Simulation summary

We ran GGA-PBEsol on TiPtCoCu (P2$_{1}$/m) (remark: doubtful: the cell and its end members may not have kept one structure) and found that its mixing energy relative to TiPtCu$_{2}$ and TiPtCo$_{2}$ in the P21/m structure is 10.99 meV/atom.